HSE06-D3(BJ) on r²SCAN+rVV10 geometries predicts that one CO2 molecule on free-standing monolayer h-BN with a triangular nine-atom hole (six B and three N) whose 9 rim atoms each carry one H (remark: r2SCAN+rVV10 missed its lab check on the few such cases measured; partly strain, at r2SCAN+rVV10's lattice constant) has a barrier to pass through the sheet from its physisorption well of 0.261 eV. HSE06-D3(BJ) on r²SCAN+rVV10 geometries predicts that a lone H2O molecule on substrate-free graphene with a C6 ring vacancy whose 6 perimeter carbon sites are occupied by oxygen (remark: r2SCAN+rVV10 missed its lab check on the few such cases measured; partly strain, at r2SCAN+rVV10's lattice constant) has a barrier to pass through the sheet from its physisorption well of 0.267 eV.